DFT results

1. AlLa3O (space group Pm-3m), using the La3SnO cell parameters: GGA-PBEsol λ 0.292, electron mean free path at 300 K 8.451 nm